Computed values

When sphalerite-structure Al$_{0.67}$Sc$_{0.33}$N:Gd (12.5 at.% of cations) (stress-free, Al$_{26}$Sc$_{16}$Gd$_{6}$N$_{48}$ SQS supercell, one configuration) is calculated with r2SCAN+rVV10 (remark: not checked against measurements), the lattice constant a is 4.644 Å.
When (111) cleavage through a layer of substitutional Ge on Si sites in elemental silicon [No. 227] (germanium sheet concentration 1.95/nm², equivalent to 1 in every 4 primitive planar cells, neutral supercell, split at an interlayer distance of 2.36 Å) is calculated with PBEsol on rescaled r2SCAN geometries (remark: not checked against measurements), the change in the rigid work of separation per Ge atom (from the pure crystal's) is -0.18 eV, the peak traction (in rigid separation, estimated at r2SCAN's peak opening) is 21.0 GPa and the relative change in the peak traction (from the pure crystal's, estimated at r2SCAN's peak opening) is -1.9 %.
We ran LAK ΔSCF on r2SCAN geometries on a Si atom (bonded to 4 O at 1.63 to 1.67 Å; 2.3 Å from the defect's centre; 3.5 Å into the amorphous SiO2 from the electrode's outer plane) at interstitial H (2.3 Å into the amorphous SiO2 from the electrode's outer plane) in a stack of amorphous HfO2 and amorphous SiO2 between TiN(001) electrodes with 1.7 more O per nm² (remark: atoms' shifts narrowly missed their lab check; one small model of the interface; the oxide's binding energies are probably too high) and found that its core-level Si 2p binding energy (from the Fermi level, calibrated to one measured line) is 104.40 eV.
When the reaction N-H* + MoO2Cl2 → N-MoO2Cl* + HCl at a full inhibitor layer of CF3C2H4SH (bound by CF3C2H4SH + NH2* → C3H4SF3* + NH3; 3.4 per nm²) on amorphous Si$_{3}$N$_{4}$ film surface with NH$_{2}$ and NH site densities of 4.3 and 4.3 nm⁻², respectively (1.16 nm² supercell, gas pressure 10 Pa) is calculated with transition-state theory on rev-vdW-DF2//r2SCAN+rVV10 (remark: not checked against measurements; an unconfirmed saddle; its edge-sharing tetrahedra may be unusually reactive; one patch of a glass that a learned potential made; the slab has a lower form; with estimated vibrations), the log10 of the rate constant of the reaction from the adsorbed state in s⁻¹ (400 °C) is 1.4.
When a T-phase (P42/nmc) HfO$_{2}$ (101) film with 3 layers of metal ions and vacuum on both sides (indexed with a = 3.6 Å, b = 3.6 Å, c = 5.2 Å, coverage of 4 H$_{2}$O per 45 Å² on each surface) is calculated with LDA on r2SCAN+rVV10 geometries (remark: not checked against measurements), the energy of the crystal that it was cut from relative to the bulk monoclinic (P21/c) phase is 114.6 meV per cation.
When Sn impurity at the Σ7 (21-30)[0001] symmetric tilt grain boundary in hexagonal close-packed Ru (X_Ru substitutional at the GB, distance to GB plane 2.3 Å, one X atom per 0.61 nm²) is calculated with r²SCAN (remark: this method missed its lab check), the segregation energy from a substitutional site in bulk Ru (negative if bound) is -0.83 eV.
When the etch step *PtCl3 + *Cl → PtCl4(g) (the Pt is an adatom, and takes Cl from the terrace) on Pt(111) with 5.6 Cl per nm² on its terrace (1.07 nm² cell) is calculated with rev-vdW-DF2//r2SCAN+rVV10 (remark: not checked against measurements; its electronic state is in doubt), the reaction energy (to the adsorbed products, before desorption) is 0.15 eV and the reaction energy (to the adsorbed product in its lowest form found) is -0.02 eV.
When H at an interstitial site in amorphous In-Ga-Zn oxide (In:Ga:Zn = 3:1:2 at. ratio) is calculated with r²SCAN (remark: a learned potential made the glass; not checked against measurements; the RPA puts such levels lower in energy), the standard deviation over samples of the transition level (+1/-1, between each charge's most stable site, counting only the hydride at -1) is 0.12 eV.
We ran LDA on monolayer NbOBr$_{2}$ in the NbOI$_{2}$ structure (at -2% strain along the halogen-bridged axis with the other axis held, relaxed from a polar start) (remark: the same calculation in r2SCAN+rVV10 missed its lab check; it has no polar well) and found that its polar displacement of the metals along the metal-oxygen chain axis is 0.015 Å.
We ran ωB97M-V/SMD//B3LYP-D4 on the aqueous cleavage of the Ti-N bond of Ti(OOH)(OH)2-NHTi(OH)3 (a cluster model of titanium nitride in peroxide) by OH⁻ (3 further explicit waters, etchant at 1 mol/L, hydrolysis) (remark: this method missed its lab check; includes the metal's uptake of water; the metal may hold too few waters; forms with a further bridge, which can be much lower, were left out) and found that its electronic energy of the reactant complex relative to the separated reactants is -130.8 kJ/mol, its electronic energy of the transition state relative to the separated reactants (Ti-N breaks) is -113.9 kJ/mol and its electronic energy of the product complex relative to the separated reactants is -220.4 kJ/mol.
When SiMe3(OMe) adsorbed on amorphous SiO2 with 2.1 OSiMe3 and 2.1 OH per nm² (non-dissociative adsorption, θ = 0.69 nm⁻²) is calculated with RPBE-D3//r2SCAN+rVV10 (remark: not checked against measurements; one small patch, and a learned potential made the glass), the adsorption energy (negative if bound) is -0.69 eV.
When a free-standing (100) slab, 0.72 nm thick, of copper [No. 225] (thickness: 4 atomic layers, top-side adsorbate: ordered Cl at 7.8 atoms/nm², temperature: 300 K, transport direction: [001]) is calculated with PBEsol on rescaled r2SCAN geometries (remark: not checked against measurements), the ballistic conductance per width (Fermi level shifted by -0.2 eV) is 6.87 G₀/nm, the ballistic conductance per width (Fermi level shifted by -0.1 eV) is 7.14 G₀/nm, the ballistic conductance per width (Fermi level shifted by +0.1 eV) is 5.88 G₀/nm and the ballistic conductance per width (Fermi level shifted by +0.2 eV) is 5.32 G₀/nm.